Computed values

When MgPdInSn in P3m1, trigonal is calculated with HSE06 hybrid DFT, the computed bandgap is 0.00 eV.
Experiment gives unstrained TeO2 (P41212) an optical gap of 3.5 eV. When gamma-TeO2 in P212121 (+1.5% shear strain between [010] and [001]) is calculated with HSE06 hybrid DFT, the computed bandgap is 4.25 eV.
When GaSiO3 in P-31m (+1.5% shear strain between [0001] and [11-20]) is calculated with DSH, the computed bandgap is 6.99 eV.
We ran TM on Ni5SbTe2 in I4/mmm and found that its electronic density of states near the Fermi level (within about 0.2 eV) is 0.685 states/eV per atom.
We ran GGA-PBEsol on Mg2Zn3Se4Te in Imm2, orthorhombic and found that its volume per atom is 25.0 Å3/atom.
We ran HSE06 hybrid DFT on W3Mo3Ru2 in P-4m2, tetragonal and found that its E_form is 0.34 eV/atom.
When Cd3Hg3Se5Te in P3m1 (-0.5% biaxial strain in the (10-10) plane) is calculated with DFT-LDA, the volume per atom is 28.7 Å3/atom.
We ran PET-MAD-S 1.6+D3(BJ) (machine-learned potential) on AuScTe2 in I-42d, tetragonal (remark: without LO-TO splitting) and found that its highest phonon wavenumber at q = 0 (without LO–TO splitting) is 249 1/cm.
We ran GGA-PBEsol on Bi5SbO8S in P1, triclinic and found that its bulk modulus B is 19 GPa.
When Rb2VI3F in Immm, orthorhombic is calculated with GGA-PBEsol, the E_form is -1.48 eV/atom.
When CsKAgAs in Ama2, orthorhombic is calculated with HLE16, the conduction-band effective mass is 0.35 m₀.
When BaMgAu2Zn in I-4m2, tetragonal is calculated with HSE06 hybrid DFT, the frequency of the lowest Γ-point optical mode (negative values denote imaginary frequencies) is 62.59 1/cm.
When AlN in Fm-3m is calculated with r2SCAN meta-GGA, the energy relative to wurtzite is 168.4 meV/atom.
We ran GGA-PBEsol on Sc2SnTe in R3m, rhombohedral and found that its orientation-averaged ρλ product is 29.39 10⁻¹⁶ Ω m², its ρλ figure of merit for basal-plane transport is 27.85 10⁻¹⁶ Ω m², its product of resistivity and electron mean free path along the c direction is 33.02 10⁻¹⁶ Ω m², its Poisson's ratio from the Hill-averaged bulk and shear moduli is 0.353, its aggregate compressional wave velocity V_P is 3.993 km s⁻¹ and its v_t (polycrystal) is 1.900 km s⁻¹.
When CsLiSeO4 in F-43m, cubic is calculated with r2SCAN meta-GGA, the static dielectric constant is 6.2.
We ran r2SCAN meta-GGA on Ba2YZrO6 in C2/m, monoclinic (+2.4% (001) biaxial strain) and found that its volume per atom is 16.3 Å3/atom.
Experimentally, CrSi2 (P6222) has a band gap of 0.34 eV (300 K, bulk sample). When hexagonal chromium disilicide is calculated with AM05, the computed bandgap is 0.33 eV.
We ran HISS+SOC on Y2Fe4Si3Ge in Amm2, orthorhombic (+2.4% (001) biaxial strain) and found that its electronic density of states near the Fermi level (within about 0.2 eV) is 0.359 states/eV per atom.
When InGa3P3Sb in Pm, monoclinic is calculated with SCAN0, the volume per atom is 23.2 Å3/atom.
When BaZnMgTe3 in Cmcm, orthorhombic is calculated with r2SCAN meta-GGA, the m_h* (harmonic average over directions) is 0.376 m₀.
We ran GGA-PBEsol on Mg2GeSiAs4 in I-4 and found that its bulk modulus B is 59 GPa.
When Nb8Ni3Ru in C2/m, monoclinic is calculated with r2SCAN meta-GGA, the avg. distance from Ru to its 8 NNs is 2.698 Å and the avg. distance from Ni to its 8 NNs is 2.703 Å.
We ran HSE06 hybrid DFT on TiRh2In in Fm-3m, cubic and found that its volume per atom is 15.4 Å3/atom.
When MgCd2STe2 in P3m1, trigonal is calculated with N12 (remark: without LO-TO splitting), the highest phonon wavenumber at q = 0 (without LO–TO splitting) is 273 1/cm.